Relaxed structures from a DFT study of the etch step (*O)2SiCl2 + Cl2(g) → (*O)SiCl3 + *OCl (Cl2 breaking the Si-O back bond; once the site has reacted with 1 HCl) on α-cristobalite SiO2(101) with 4.9 single silanols per nm²

They can include metastable forms, forms that only their symmetry keeps from distorting, and reference structures, such as a clean host or a free molecule. Many lattices were held, and may come from another functional. Learned potentials proposed many of the starting structures, and made any amorphous part.

A slab (2 Cl, 16 H, 63 O and 32 Si atoms), relaxed in r2SCAN+rVV10 with the first 40 atoms held:
113
Lattice="12.8567 0 0 -2.0524 12.6918 0 0 0 25" pbc="T T F"
H 7.08 2.814 6
H 3.353 5.987 6
H -0.375 9.16 6
H 8.755 12.333 6
H 1.73 0.184 6.474
H 10.859 3.357 6.474
H 7.132 6.53 6.474
H 3.405 9.703 6.474
O 5.86 1.102 7.332
O 2.133 4.275 7.332
O 11.262 7.448 7.332
O 7.535 10.621 7.332
Si 6.589 2.542 7.355
Si 2.862 5.715 7.355
Si -0.866 8.888 7.355
Si 8.264 12.061 7.355
Si 2.254 0.295 7.843
O 9.267 0.518 7.774
Si 11.383 3.467 7.843
O 5.539 3.691 7.774
Si 7.656 6.64 7.843
O 1.812 6.864 7.774
Si 3.929 9.813 7.843
O 10.941 10.037 7.774
O 0 2.816 7.898
O 9.129 5.989 7.898
O 5.402 9.162 7.898
O 1.675 12.335 7.898
Si 5.232 0.017 8.345
O 2.383 1.84 8.29
Si 1.505 3.19 8.345
O 11.512 5.013 8.29
Si 10.634 6.363 8.345
O 7.785 8.186 8.29
Si 6.907 9.536 8.345
O 4.058 11.358 8.29
O 7.806 2.577 8.414
O 4.078 5.75 8.414
O 0.351 8.923 8.414
O 9.481 12.096 8.414
Si 5.38 4.894 8.847
Si 9.105 1.719 8.851
O 10.408 2.671 8.869
O 6.679 5.851 8.862
Si 1.651 8.065 8.854
O 2.952 9.024 8.863
Si 10.78 11.237 8.853
O -0.772 12.192 8.864
O 1.517 3.852 9.814
O 10.645 7.039 9.81
O 6.968 10.153 9.824
O 5.261 0.624 9.852
O 5.206 4.292 10.332
O 1.462 7.483 10.348
O 10.575 10.671 10.349
O 8.894 1.122 10.351
H 5.404 12.008 10.746
O -0.004 2.255 11.231
Si 0.807 3.656 11.244
O 9.07 5.518 11.236
Si 9.934 6.886 11.247
Si 6.217 10.029 11.249
Si 4.557 0.514 11.306
O 5.189 11.282 11.346
O 5.389 8.646 11.353
O 1.737 11.794 11.405
O 3.533 1.751 11.533
O -0.194 4.888 11.54
O 8.97 8.141 11.557
Si 9.392 1.486 11.862
Si 5.661 4.589 11.86
Si 1.917 7.727 11.887
Si 11.044 10.935 11.879
O 9.551 3.077 12.053
O 5.785 6.168 12.137
O -0.349 10.314 12.125
O 10.824 0.828 12.172
O 7.12 3.964 12.166
O 3.377 7.106 12.163
O 2.028 9.301 12.218
O -1.692 12.515 12.191
Si 8.665 4.401 12.341
Si 12.386 1.191 12.369
O 1.951 3.671 12.389
O 11.091 6.854 12.381
Si 4.921 7.509 12.415
O 7.365 10.092 12.388
Si 1.193 10.664 12.44
O 5.687 0.69 12.454
Si 3.309 2.855 12.712
Si -0.441 5.985 12.711
Si 8.689 9.23 12.731
O 4.572 3.859 12.807
O 0.834 6.972 12.829
O 8.312 0.865 12.889
O 9.968 10.217 12.851
Si 6.871 0.57 13.52
O -0.209 1.845 13.837
O 8.948 4.975 13.833
O 5.121 8.022 13.935
O 1.335 11.198 13.964
O 2.996 2.154 14.145
H 9.874 4.972 14.12
O -0.812 5.232 14.11
O 8.325 8.482 14.13
H 0.689 1.756 14.187
H 6.026 8.207 14.22
H -0.361 4.405 14.314
H 8.807 7.683 14.365
H 2.184 11.056 14.396
Cl 4.785 11.453 14.452
H 3.728 1.766 14.636
Cl 6.503 1.956 14.972

A slab (4 Cl, 16 H, 63 O and 32 Si atoms), relaxed in r2SCAN+rVV10 with the first 40 atoms held:
115
Lattice="12.8567 0 0 -2.0524 12.6918 0 0 0 25" pbc="T T F"
H 7.08 2.814 6
H 3.353 5.987 6
H -0.375 9.16 6
H 8.755 12.333 6
H 1.73 0.184 6.474
H 10.859 3.357 6.474
H 7.132 6.53 6.474
H 3.405 9.703 6.474
O 5.86 1.102 7.332
O 2.133 4.275 7.332
O 11.262 7.448 7.332
O 7.535 10.621 7.332
Si 6.589 2.542 7.355
Si 2.862 5.715 7.355
Si -0.866 8.888 7.355
Si 8.264 12.061 7.355
Si 2.254 0.295 7.843
O 9.267 0.518 7.774
Si 11.383 3.467 7.843
O 5.539 3.691 7.774
Si 7.656 6.64 7.843
O 1.812 6.864 7.774
Si 3.929 9.813 7.843
O 10.941 10.037 7.774
O 0 2.816 7.898
O 9.129 5.989 7.898
O 5.402 9.162 7.898
O 1.675 12.335 7.898
Si 5.232 0.017 8.345
O 2.383 1.84 8.29
Si 1.505 3.19 8.345
O 11.512 5.013 8.29
Si 10.634 6.363 8.345
O 7.785 8.186 8.29
Si 6.907 9.536 8.345
O 4.058 11.358 8.29
O 7.806 2.577 8.414
O 4.078 5.75 8.414
O 0.351 8.923 8.414
O 9.481 12.096 8.414
Si 5.379 4.894 8.849
Si 9.106 1.72 8.85
O 10.407 2.673 8.869
O 6.679 5.85 8.862
Si 1.65 8.063 8.852
O 2.95 9.024 8.863
Si 10.781 11.238 8.854
O -0.772 12.194 8.864
O 1.509 3.866 9.805
O 10.643 7.039 9.81
O 6.967 10.152 9.824
O 5.256 0.626 9.854
O 5.202 4.295 10.337
O 1.461 7.465 10.339
O 8.899 1.126 10.353
O 10.59 10.678 10.356
H 5.411 12.021 10.764
O 0 2.266 11.226
Si 0.8 3.675 11.235
O 9.054 5.53 11.234
Si 9.926 6.894 11.244
Si 6.206 10.029 11.246
Si 4.553 0.526 11.309
O 5.378 8.647 11.346
O 5.177 11.281 11.339
O 1.719 11.811 11.408
O 3.53 1.763 11.538
O -0.213 4.897 11.532
O 8.968 8.155 11.544
Si 9.39 1.498 11.865
Si 5.65 4.591 11.867
Si 1.908 7.722 11.877
Si 11.038 10.952 11.891
O 9.543 3.09 12.053
O 5.775 6.172 12.141
O 10.825 0.85 12.186
O 7.112 3.97 12.172
O 3.368 7.109 12.172
O 2.017 9.303 12.172
O -0.358 10.335 12.176
O -1.699 12.532 12.199
Si 8.655 4.413 12.341
Si 12.387 1.214 12.374
O 1.952 3.712 12.366
O 11.077 6.862 12.384
Si 4.912 7.514 12.416
O 7.352 10.091 12.388
Si 1.196 10.665 12.433
O 5.678 0.69 12.463
Si 3.29 2.871 12.71
Si -0.453 5.992 12.708
Si 8.682 9.236 12.725
O 4.565 3.86 12.817
O 0.821 6.98 12.823
O 8.305 0.87 12.882
O 9.953 10.233 12.851
Si 6.867 0.594 13.529
O -0.198 1.88 13.834
O 8.946 4.992 13.831
O 5.119 8.036 13.931
O 1.424 11.159 13.968
O 2.906 2.182 14.129
H 9.873 4.979 14.116
O -0.818 5.237 14.107
O 8.331 8.474 14.12
H 0.716 1.834 14.156
H 6.025 8.221 14.214
H -0.378 4.401 14.3
H 8.794 7.656 14.327
H 2.323 11.033 14.299
Cl 4.793 11.476 14.466
H 3.541 1.656 14.63
Cl 6.518 1.988 14.968
Cl 1.54 12.622 16.361
Cl 4.147 1.007 17.946

A slab (4 Cl, 16 H, 63 O and 32 Si atoms), relaxed in r2SCAN+rVV10 with the first 40 atoms held:
115
Lattice="12.8567 0 0 -2.0524 12.6918 0 0 0 25" pbc="T T F"
H 7.08 2.814 6
H 3.353 5.987 6
H -0.375 9.16 6
H 8.755 12.333 6
H 1.73 0.184 6.474
H 10.859 3.357 6.474
H 7.132 6.53 6.474
H 3.405 9.703 6.474
O 5.86 1.102 7.332
O 2.133 4.275 7.332
O 11.262 7.448 7.332
O 7.535 10.621 7.332
Si 6.589 2.542 7.355
Si 2.862 5.715 7.355
Si -0.866 8.888 7.355
Si 8.264 12.061 7.355
Si 2.254 0.295 7.843
O 9.267 0.518 7.774
Si 11.383 3.467 7.843
O 5.539 3.691 7.774
Si 7.656 6.64 7.843
O 1.812 6.864 7.774
Si 3.929 9.813 7.843
O 10.941 10.037 7.774
O 0 2.816 7.898
O 9.129 5.989 7.898
O 5.402 9.162 7.898
O 1.675 12.335 7.898
Si 5.232 0.017 8.345
O 2.383 1.84 8.29
Si 1.505 3.19 8.345
O 11.512 5.013 8.29
Si 10.634 6.363 8.345
O 7.785 8.186 8.29
Si 6.907 9.536 8.345
O 4.058 11.358 8.29
O 7.806 2.577 8.414
O 4.078 5.75 8.414
O 0.351 8.923 8.414
O 9.481 12.096 8.414
Si 10.778 11.238 8.849
Si 9.106 1.719 8.852
O 10.409 2.674 8.869
Si 5.379 4.89 8.859
O 6.682 5.844 8.865
Si 1.651 8.064 8.855
O 2.953 9.021 8.865
O -0.773 12.191 8.868
O 5.179 0.677 9.816
O 1.561 3.86 9.808
O 10.682 7.036 9.808
O 6.919 10.18 9.821
O 10.548 10.668 10.342
O 8.939 1.152 10.37
O 5.218 4.294 10.359
O 1.458 7.487 10.352
O 0.236 2.117 11.218
O 9.211 5.391 11.191
Si 4.629 0.399 11.304
Si 0.936 3.575 11.26
Si 10.022 6.794 11.253
O 5.672 8.364 11.26
Si 6.265 9.874 11.272
O 1.835 11.655 11.355
O -0.145 4.72 11.615
O 9.019 7.997 11.616
O 5.028 10.822 11.636
H 5.013 11.79 11.694
Si 9.542 1.429 11.842
O 3.571 1.525 11.788
Si 5.737 4.462 11.888
Si 1.982 7.641 11.88
Si -1.751 10.832 11.851
O 3.468 7.04 12.038
O -0.289 10.162 11.962
O 10.99 0.772 12.054
O 7.227 3.863 12.103
O 6.01 0.506 12.177
O 9.661 2.996 12.189
Si 8.753 4.332 12.33
O 5.829 6.003 12.322
O 2.059 9.186 12.34
O 7.475 10.022 12.348
O -1.57 12.387 12.258
Si 12.545 1.092 12.35
O 2.113 3.639 12.366
O 11.201 6.764 12.363
Si 5.009 7.396 12.38
Si 1.224 10.562 12.38
Si -0.358 5.873 12.736
Si 8.763 9.136 12.744
Si 3.383 2.755 12.83
O 0.952 6.815 12.826
O 8.553 0.682 12.912
O 4.732 3.64 12.859
O 10.069 10.092 12.85
O -0.127 1.777 13.817
O 8.98 5.013 13.793
O 1.301 11.262 13.846
O 5.1 8.055 13.856
Cl 5.771 0.409 14.051
H 9.896 5.001 14.112
H 0.766 1.741 14.194
O -0.755 5.182 14.16
H 5.983 8.249 14.194
O 8.391 8.434 14.166
O 2.945 2.232 14.307
H 8.726 7.544 14.323
Si 7.936 0.574 14.364
H -0.346 4.333 14.365
H 1.345 10.711 14.631
H 3.565 1.798 14.905
Cl 6.408 11.575 15.28
Cl 8.227 2.226 15.447
Cl 5.416 0.392 16.309

A slab (4 Cl, 16 H, 63 O and 32 Si atoms), relaxed in r2SCAN+rVV10 with the first 40 atoms held:
115
Lattice="12.8567 0 0 -2.0524 12.6918 0 0 0 25" pbc="T T F"
H 7.08 2.814 6
H 3.353 5.987 6
H -0.375 9.16 6
H 8.755 12.333 6
H 1.73 0.184 6.474
H 10.859 3.357 6.474
H 7.132 6.53 6.474
H 3.405 9.703 6.474
O 5.86 1.102 7.332
O 2.133 4.275 7.332
O 11.262 7.448 7.332
O 7.535 10.621 7.332
Si 6.589 2.542 7.355
Si 2.862 5.715 7.355
Si -0.866 8.888 7.355
Si 8.264 12.061 7.355
Si 2.254 0.295 7.843
O 9.267 0.518 7.774
Si 11.383 3.467 7.843
O 5.539 3.691 7.774
Si 7.656 6.64 7.843
O 1.812 6.864 7.774
Si 3.929 9.813 7.843
O 10.941 10.037 7.774
O 0 2.816 7.898
O 9.129 5.989 7.898
O 5.402 9.162 7.898
O 1.675 12.335 7.898
Si 5.232 0.017 8.345
O 2.383 1.84 8.29
Si 1.505 3.19 8.345
O 11.512 5.013 8.29
Si 10.634 6.363 8.345
O 7.785 8.186 8.29
Si 6.907 9.536 8.345
O 4.058 11.358 8.29
O 7.806 2.577 8.414
O 4.078 5.75 8.414
O 0.351 8.923 8.414
O 9.481 12.096 8.414
Si 10.777 11.237 8.849
Si 9.106 1.719 8.852
O 10.41 2.674 8.869
Si 5.379 4.89 8.858
O 6.682 5.844 8.865
Si 1.65 8.064 8.855
O 2.953 9.021 8.866
O -0.773 12.19 8.868
O 5.183 0.672 9.819
O 1.561 3.861 9.808
O 10.682 7.036 9.808
O 6.917 10.181 9.821
O 10.546 10.667 10.341
O 8.94 1.151 10.369
O 5.218 4.294 10.358
O 1.458 7.487 10.353
O 0.244 2.113 11.216
O 9.214 5.389 11.191
Si 4.635 0.397 11.308
Si 0.938 3.574 11.259
Si 10.024 6.792 11.254
O 5.674 8.365 11.264
Si 6.269 9.875 11.274
O 1.842 11.653 11.367
O -0.146 4.715 11.616
O 9.02 7.994 11.619
O 5.034 10.824 11.645
H 5.015 11.794 11.684
Si 9.546 1.429 11.839
O 3.573 1.525 11.779
Si -1.748 10.83 11.849
Si 5.739 4.46 11.887
Si 1.983 7.637 11.88
O 10.995 0.771 12.048
O 3.471 7.038 12.034
O -0.286 10.159 11.952
O 7.229 3.861 12.099
O 6.013 0.507 12.183
O 9.665 2.995 12.186
Si 12.55 1.089 12.347
Si 8.754 4.329 12.328
O 5.831 6.001 12.322
O 2.059 9.181 12.346
O 7.481 10.023 12.347
O -1.565 12.384 12.257
O 2.115 3.641 12.366
O 11.204 6.763 12.363
Si 5.011 7.394 12.38
Si 1.224 10.557 12.384
Si -0.357 5.87 12.736
Si 8.767 9.135 12.745
Si 3.385 2.752 12.822
O 0.956 6.808 12.826
O 10.075 10.089 12.85
O 8.559 0.682 12.908
O 4.733 3.638 12.857
O -0.123 1.775 13.814
O 8.978 5.008 13.794
O 5.096 8.051 13.858
O 1.285 11.248 13.856
Cl 5.795 0.319 14.059
H 9.894 4.995 14.114
H 0.771 1.741 14.188
O -0.757 5.18 14.16
H 5.978 8.248 14.197
O 8.392 8.437 14.168
O 2.945 2.221 14.297
H 8.731 7.549 14.329
Si 7.954 0.552 14.364
H -0.345 4.333 14.367
H 1.381 10.691 14.632
H 3.551 1.727 14.861
Cl 6.507 11.579 15.277
Cl 8.18 2.217 15.444
Cl 5.485 0.183 16.317

A slab (4 Cl, 16 H, 63 O and 32 Si atoms), relaxed in r2SCAN+rVV10 with the first 40 atoms held:
115
Lattice="12.8567 0 0 -2.0524 12.6918 0 0 0 25" pbc="T T F"
H 7.08 2.814 6
H 3.353 5.987 6
H -0.375 9.16 6
H 8.755 12.333 6
H 1.73 0.184 6.474
H 10.859 3.357 6.474
H 7.132 6.53 6.474
H 3.405 9.703 6.474
O 5.86 1.102 7.332
O 2.133 4.275 7.332
O 11.262 7.448 7.332
O 7.535 10.621 7.332
Si 6.589 2.542 7.355
Si 2.862 5.715 7.355
Si -0.866 8.888 7.355
Si 8.264 12.061 7.355
Si 2.254 0.295 7.843
O 9.267 0.518 7.774
Si 11.383 3.467 7.843
O 5.539 3.691 7.774
Si 7.656 6.64 7.843
O 1.812 6.864 7.774
Si 3.929 9.813 7.843
O 10.941 10.037 7.774
O 0 2.816 7.898
O 9.129 5.989 7.898
O 5.402 9.162 7.898
O 1.675 12.335 7.898
Si 5.232 0.017 8.345
O 2.383 1.84 8.29
Si 1.505 3.19 8.345
O 11.512 5.013 8.29
Si 10.634 6.363 8.345
O 7.785 8.186 8.29
Si 6.907 9.536 8.345
O 4.058 11.358 8.29
O 7.806 2.577 8.414
O 4.078 5.75 8.414
O 0.351 8.923 8.414
O 9.481 12.096 8.414
Si 5.379 4.893 8.848
Si 9.106 1.72 8.851
O 10.408 2.672 8.868
O 6.678 5.851 8.863
Si 1.651 8.065 8.857
O 2.953 9.023 8.864
Si 10.777 11.237 8.852
O -0.772 12.189 8.865
O 1.519 3.857 9.812
O 10.651 7.042 9.808
O 6.97 10.145 9.826
O 5.272 0.62 9.853
O 5.2 4.288 10.332
O 10.545 10.673 10.344
O 8.904 1.128 10.354
O 1.464 7.499 10.358
H 5.423 12.024 10.757
O 0.026 2.238 11.229
Si 0.818 3.652 11.245
O 9.067 5.511 11.215
Si 9.933 6.879 11.24
Si 4.576 0.512 11.31
Si 6.222 10.038 11.254
O 5.193 11.288 11.338
O 5.393 8.656 11.381
O 1.733 11.803 11.401
O 3.55 1.75 11.527
O -0.197 4.872 11.545
O 8.964 8.129 11.549
Si 9.4 1.493 11.867
Si 5.654 4.578 11.86
Si 1.902 7.74 11.903
Si 11.033 10.92 11.869
O 9.557 3.084 12.066
O 5.771 6.161 12.13
O -0.36 10.282 12.067
O 10.836 0.841 12.177
O 7.119 3.965 12.16
O 3.368 7.124 12.178
O -1.695 12.495 12.202
Si 8.662 4.406 12.332
O 1.997 9.31 12.258
Si 12.401 1.185 12.372
O 1.965 3.683 12.384
O 11.084 6.841 12.379
Si 4.916 7.502 12.413
O 7.376 10.098 12.387
Si 1.168 10.684 12.425
O 5.699 0.679 12.461
Si 3.309 2.843 12.709
Si -0.447 5.973 12.713
Si 8.687 9.215 12.727
O 4.571 3.849 12.815
O 0.824 6.965 12.833
O 8.318 0.868 12.883
O 9.974 10.191 12.856
Si 6.885 0.555 13.532
O -0.179 1.846 13.834
O 8.937 5.015 13.814
O 1.318 11.342 13.9
O 5.138 7.98 13.952
H 0.737 1.798 14.149
O 2.956 2.121 14.124
H 9.859 4.995 14.115
O -0.818 5.221 14.112
O 8.314 8.448 14.116
H 6.037 8.206 14.232
H -0.391 4.376 14.299
H 8.725 7.593 14.287
H 3.583 1.491 14.496
Cl 4.845 11.451 14.459
H 1.224 10.761 14.665
Cl 6.516 1.95 14.972
Cl 2.946 8.408 15.334
Cl 1.139 8.823 16.104

A slab (4 Cl, 16 H, 63 O and 32 Si atoms), relaxed in r2SCAN+rVV10 with the first 40 atoms held:
115
Lattice="12.8567 0 0 -2.0524 12.6918 0 0 0 25" pbc="T T F"
H 7.08 2.814 6
H 3.353 5.987 6
H -0.375 9.16 6
H 8.755 12.333 6
H 1.73 0.184 6.474
H 10.859 3.357 6.474
H 7.132 6.53 6.474
H 3.405 9.703 6.474
O 5.86 1.102 7.332
O 2.133 4.275 7.332
O 11.262 7.448 7.332
O 7.535 10.621 7.332
Si 6.589 2.542 7.355
Si 2.862 5.715 7.355
Si -0.866 8.888 7.355
Si 8.264 12.061 7.355
Si 2.254 0.295 7.843
O 9.267 0.518 7.774
Si 11.383 3.467 7.843
O 5.539 3.691 7.774
Si 7.656 6.64 7.843
O 1.812 6.864 7.774
Si 3.929 9.813 7.843
O 10.941 10.037 7.774
O 0 2.816 7.898
O 9.129 5.989 7.898
O 5.402 9.162 7.898
O 1.675 12.335 7.898
Si 5.232 0.017 8.345
O 2.383 1.84 8.29
Si 1.505 3.19 8.345
O 11.512 5.013 8.29
Si 10.634 6.363 8.345
O 7.785 8.186 8.29
Si 6.907 9.536 8.345
O 4.058 11.358 8.29
O 7.806 2.577 8.414
O 4.078 5.75 8.414
O 0.351 8.923 8.414
O 9.481 12.096 8.414
Si 9.105 1.72 8.849
Si 5.38 4.894 8.848
O 10.408 2.672 8.869
O 6.679 5.85 8.862
Si 1.651 8.064 8.855
O 2.952 9.023 8.863
Si 10.78 11.238 8.855
O -0.771 12.191 8.864
O 1.521 3.858 9.81
O 10.647 7.035 9.812
O 6.967 10.15 9.825
O 5.264 0.621 9.854
O 8.892 1.125 10.349
O 5.203 4.291 10.333
O 1.457 7.482 10.348
O 10.574 10.686 10.358
H 5.405 12.006 10.761
O 0.014 2.237 11.21
Si 0.809 3.649 11.236
O 9.061 5.514 11.232
Si 9.934 6.877 11.246
Si 6.213 10.021 11.25
Si 4.559 0.503 11.307
O 5.183 11.271 11.348
O 5.388 8.638 11.355
O 1.736 11.783 11.394
O 3.532 1.737 11.536
O -0.206 4.87 11.533
O 8.973 8.135 11.551
Si 9.389 1.49 11.86
Si 5.653 4.582 11.863
Si 1.908 7.717 11.89
Si 11.041 10.941 11.891
O 9.546 3.079 12.062
O 5.777 6.161 12.146
O -0.352 10.32 12.135
O 10.828 0.842 12.16
O 7.114 3.96 12.168
O 3.37 7.099 12.162
O 2.016 9.29 12.23
O -1.701 12.515 12.233
Si 8.657 4.402 12.342
Si 12.387 1.203 12.37
O 1.953 3.675 12.379
O 11.087 6.838 12.384
Si 4.913 7.503 12.418
O 7.364 10.083 12.385
Si 1.195 10.662 12.441
O 5.68 0.668 12.465
Si 3.301 2.845 12.709
Si -0.446 5.962 12.71
Si 8.686 9.218 12.727
O 4.568 3.845 12.808
O 0.827 6.953 12.827
O 8.306 0.857 12.874
O 9.968 10.204 12.859
Si 6.874 0.563 13.524
O -0.207 1.911 13.814
O 8.941 4.986 13.832
O 5.107 8.02 13.937
O 1.359 11.212 13.958
O 2.965 2.147 14.139
H 9.868 4.976 14.119
O -0.811 5.196 14.102
O 8.33 8.468 14.127
H 0.684 1.806 14.179
H 6.009 8.209 14.229
H -0.414 4.328 14.254
H 8.79 7.65 14.342
H 2.194 11.019 14.398
Cl 4.809 11.452 14.466
H 3.664 1.67 14.598
Cl 6.5 1.958 14.965
Cl 8.863 11.935 15.117
Cl 9.954 0.813 15.871

A slab (4 Cl, 16 H, 63 O and 32 Si atoms), relaxed in r2SCAN+rVV10 with the first 40 atoms held:
115
Lattice="12.8567 0 0 -2.0524 12.6918 0 0 0 25" pbc="T T F"
H 7.08 2.814 6
H 3.353 5.987 6
H -0.375 9.16 6
H 8.755 12.333 6
H 1.73 0.184 6.474
H 10.859 3.357 6.474
H 7.132 6.53 6.474
H 3.405 9.703 6.474
O 5.86 1.102 7.332
O 2.133 4.275 7.332
O 11.262 7.448 7.332
O 7.535 10.621 7.332
Si 6.589 2.542 7.355
Si 2.862 5.715 7.355
Si -0.866 8.888 7.355
Si 8.264 12.061 7.355
Si 2.254 0.295 7.843
O 9.267 0.518 7.774
Si 11.383 3.467 7.843
O 5.539 3.691 7.774
Si 7.656 6.64 7.843
O 1.812 6.864 7.774
Si 3.929 9.813 7.843
O 10.941 10.037 7.774
O 0 2.816 7.898
O 9.129 5.989 7.898
O 5.402 9.162 7.898
O 1.675 12.335 7.898
Si 5.232 0.017 8.345
O 2.383 1.84 8.29
Si 1.505 3.19 8.345
O 11.512 5.013 8.29
Si 10.634 6.363 8.345
O 7.785 8.186 8.29
Si 6.907 9.536 8.345
O 4.058 11.358 8.29
O 7.806 2.577 8.414
O 4.078 5.75 8.414
O 0.351 8.923 8.414
O 9.481 12.096 8.414
Si 5.379 4.894 8.849
Si 9.106 1.72 8.851
O 10.408 2.672 8.869
O 6.679 5.849 8.862
Si 1.651 8.063 8.852
O 2.951 9.024 8.863
Si 10.781 11.237 8.854
O -0.772 12.193 8.864
O 1.51 3.867 9.804
O 10.644 7.041 9.809
O 6.966 10.152 9.824
O 5.255 0.624 9.854
O 5.2 4.296 10.336
O 1.459 7.466 10.339
O 8.901 1.125 10.353
O 10.591 10.674 10.354
H 5.405 12.017 10.762
O 0.004 2.267 11.228
Si 0.801 3.677 11.234
O 9.059 5.528 11.232
Si 9.928 6.895 11.243
Si 6.207 10.029 11.247
Si 4.553 0.526 11.31
O 5.173 11.277 11.338
O 5.382 8.644 11.351
O 1.722 11.81 11.415
O 3.528 1.761 11.537
O -0.212 4.9 11.529
O 8.966 8.153 11.546
Si 9.393 1.497 11.864
Si 5.652 4.589 11.866
Si 1.909 7.72 11.876
Si 11.038 10.949 11.89
O 9.545 3.088 12.055
O 5.776 6.169 12.146
O 10.829 0.851 12.186
O 7.114 3.968 12.166
O 3.369 7.105 12.165
O 2.019 9.301 12.174
O -0.358 10.332 12.172
O -1.697 12.529 12.196
Si 8.657 4.412 12.339
Si 12.391 1.213 12.375
O 1.956 3.719 12.364
O 11.08 6.864 12.382
Si 4.912 7.511 12.417
O 7.353 10.095 12.388
Si 1.197 10.661 12.436
O 5.68 0.693 12.462
Si 3.29 2.871 12.708
Si -0.452 5.992 12.708
Si 8.681 9.235 12.727
O 4.567 3.855 12.817
O 0.823 6.979 12.824
O 8.309 0.865 12.88
O 9.953 10.23 12.851
Si 6.87 0.591 13.527
O -0.189 1.877 13.835
O 8.94 4.996 13.828
O 5.106 8.033 13.934
O 1.42 11.148 13.974
O 2.899 2.182 14.126
H 9.866 4.988 14.119
O -0.819 5.232 14.103
O 8.324 8.475 14.121
H 0.727 1.838 14.151
H 6.01 8.223 14.223
H -0.386 4.39 14.29
H 8.781 7.653 14.328
H 2.32 11.02 14.304
Cl 4.791 11.47 14.459
H 3.525 1.644 14.624
Cl 6.526 1.982 14.969
Cl 1.509 12.635 16.349
Cl 4.072 1.071 17.913

A slab (4 Cl, 16 H, 63 O and 32 Si atoms), relaxed in r2SCAN+rVV10 with the first 40 atoms held:
115
Lattice="12.8567 0 0 -2.0524 12.6918 0 0 0 25" pbc="T T F"
H 7.08 2.814 6
H 3.353 5.987 6
H -0.375 9.16 6
H 8.755 12.333 6
H 1.73 0.184 6.474
H 10.859 3.357 6.474
H 7.132 6.53 6.474
H 3.405 9.703 6.474
O 5.86 1.102 7.332
O 2.133 4.275 7.332
O 11.262 7.448 7.332
O 7.535 10.621 7.332
Si 6.589 2.542 7.355
Si 2.862 5.715 7.355
Si -0.866 8.888 7.355
Si 8.264 12.061 7.355
Si 2.254 0.295 7.843
O 9.267 0.518 7.774
Si 11.383 3.467 7.843
O 5.539 3.691 7.774
Si 7.656 6.64 7.843
O 1.812 6.864 7.774
Si 3.929 9.813 7.843
O 10.941 10.037 7.774
O 0 2.816 7.898
O 9.129 5.989 7.898
O 5.402 9.162 7.898
O 1.675 12.335 7.898
Si 5.232 0.017 8.345
O 2.383 1.84 8.29
Si 1.505 3.19 8.345
O 11.512 5.013 8.29
Si 10.634 6.363 8.345
O 7.785 8.186 8.29
Si 6.907 9.536 8.345
O 4.058 11.358 8.29
O 7.806 2.577 8.414
O 4.078 5.75 8.414
O 0.351 8.923 8.414
O 9.481 12.096 8.414
Si 5.379 4.893 8.85
Si 9.106 1.72 8.85
O 10.408 2.673 8.868
O 6.679 5.849 8.862
Si 1.65 8.065 8.854
O 2.952 9.022 8.864
Si 10.779 11.238 8.854
O -0.772 12.191 8.864
O 1.522 3.857 9.811
O 10.647 7.038 9.81
O 6.968 10.145 9.827
O 5.271 0.619 9.853
O 5.197 4.298 10.338
O 8.901 1.129 10.352
O 1.453 7.49 10.351
O 10.564 10.68 10.351
H 5.405 12.002 10.751
O 0.02 2.238 11.219
Si 0.816 3.648 11.24
O 9.062 5.512 11.222
Si 9.931 6.878 11.243
Si 4.568 0.507 11.307
Si 6.219 10.023 11.254
O 5.185 11.27 11.342
O 5.397 8.637 11.369
O 1.719 11.801 11.392
O 3.544 1.746 11.524
O -0.2 4.87 11.535
O 8.969 8.133 11.555
Si 9.394 1.491 11.865
Si 5.648 4.581 11.869
Si 1.909 7.73 11.889
Si 11.04 10.93 11.882
O 9.551 3.083 12.068
O -0.352 10.302 12.106
O 10.832 0.841 12.174
O 7.113 3.96 12.161
O 5.769 6.159 12.161
O 3.367 7.108 12.162
O 2.01 9.301 12.24
O -1.694 12.507 12.216
Si 8.655 4.404 12.336
Si 12.395 1.193 12.37
O 1.96 3.679 12.383
O 11.086 6.834 12.379
Si 4.911 7.505 12.429
O 7.372 10.091 12.388
Si 1.187 10.675 12.432
O 5.69 0.669 12.46
Si 3.304 2.838 12.708
Si -0.448 5.962 12.707
Si 8.69 9.219 12.733
O 4.567 3.84 12.818
O 0.827 6.958 12.83
O 8.313 0.863 12.881
O 9.971 10.203 12.855
Si 6.879 0.553 13.528
O -0.194 1.876 13.826
O 8.93 5.005 13.821
O 1.374 11.3 13.918
O 5.091 8.018 13.952
O 2.945 2.113 14.12
H 9.851 4.983 14.123
O -0.796 5.209 14.11
O 8.331 8.46 14.127
H 0.718 1.816 14.151
H 5.988 8.232 14.242
H -0.405 4.339 14.264
H 8.746 7.609 14.305
H 3.566 1.479 14.494
Cl 4.839 11.445 14.457
H 1.759 10.749 14.608
Cl 6.51 1.944 14.971
Cl 1.745 8.023 15.336
Cl 2.645 9.273 16.604
